[DFT (PBE)] orthorhombic WMo3 [Cmmm], (010) surface, 6.7 Å thin film: ⟨dNN⟩ = 2.678 Å, height difference between the highest and lowest nuclei in the film = 4.346 Å, minimum interatomic distance = 2.667 Å
[DFT (PBEsol)] tetragonal In3P2As [I-4m2], (100) surface, 6.3 Å thin film: ⟨dNN⟩ = 2.552 Å, height difference between the highest and lowest nuclei in the film = 4.822 Å, minimum interatomic distance = 2.521 Å
[DFT-LDA] Ru, film with its surfaces parallel to the (111) planes, thickness of about 13 Å, with substitution of the outermost Ru by Pd: ⟨dNN⟩ = 2.598 Å, thickness between the outermost atoms = 10.88 Å, separation between a replacement atom and the closest atom in the rest of the thin film = 2.716 Å
[DFT (PBEsol)] tetragonal Cu2TlSe2 [I4/mmm], (100) surface, 3.8 Å thin film: ⟨dNN⟩ = 2.454 Å, height difference between the highest and lowest nuclei in the film = 2.685 Å, minimum interatomic distance = 2.264 Å